| Compound | Case | Method | Remark | Result |
|---|---|---|---|---|
| the reaction Rh(MeCp)(chd)* → Rh(cyclo[C(CH2)CHCHCHCH])(chd)* + H* on Rh(111) precovered with 1.3 (MeCp) per nm² | 1.57 nm² cell, chd: 1,3-cyclohexadiene | harmonic transition-state theory on r2SCAN+rVV10//rev-vdW-DF2 | the same calculation in rev-vdW-DF2 missed its lab check on clean surfaces' barriers; any barrier to entering the layer is left out; the slab's lower magnetic state isn't used; may be too fast, as any rise to the separated fragments isn't counted | log10 of the reaction probability per collision from the gas (300 °C, if the layer doesn't block it) 0.0 |
| w-aluminium nitride | defect pair of a silicon substitutional on aluminum and interstitial nitrogen (Si_Al–Nᵢ), charge -1, spin 1/2, about C1 symmetry, nucleus: Al with 4 N at 1.89 to 1.91 Å, 2.69 Å from the atom with the most spin | PBEsol on HSE06 geometries | this charge is never the stable one; the isotropic part lacks core polarization | isotropic ²⁷Al hyperfine coupling a 5.55 MHz; axial ²⁷Al hyperfine coupling b (A∥ = a + 2b) 6.19 MHz |
| β-trisilicon tetranitride | defect pair of a germanium substitutional on silicon and a hafnium substitutional on silicon (GeSi–HfSi), most stable geometry for each charge state | r2SCAN | the pair may not be bound; its two charges lie on unlike sites or axes; not checked against measurements | transition level above valence band (0/-2) 3.68 eV; pressure coefficient of the transition level's height above the valence band (0/-2) 1 meV/GPa; pressure coefficient of the transition level's depth below the conduction band (0/-2) 13 meV/GPa |
| amorphous In-Ga-Zn oxide (In:Ga:Zn = 5:1:6) | Zn atom (bonded to 4 O; 3.85 Å from the defect) at interstitial H (charge -1; as a hydroxyl; nearest metals Zn at 2.3 Å, Zn at 2.4 Å, Zn at 2.5 Å, In at 2.9 Å and Zn at 2.9 Å) | r2SCAN | such values missed their lab check; a learned potential made the glass; it may ionize in a larger cell; metals trap two of the electrons, and in HSE06 such forms are almost never as stable as charge +1; includes a lasting rearrangement of the glass | quadrupole coupling C_Q of ⁶⁷Zn 20.5 MHz; field-gradient asymmetry η 0.66 |